Computed values

Crystal	Symmetry	System	Theory	Result
GaInZnO₄	R3m	H on the O site (H_O), 3a site, nearest neighbours 1 Ga + 3 Zn, d_avg = 1.98 Å	r²SCAN	d_min(H–Zn), q = +1 1.89 Å; distance of the H atom from the lattice site, charge +1 0.38 Å
ZnTe	F4̄3m	H on the Te site (H_Te)	DD-RSH-CAM	d_min(H–Zn), q = -3 1.66 Å; distance of the H atom from the lattice site, charge -3 1.57 Å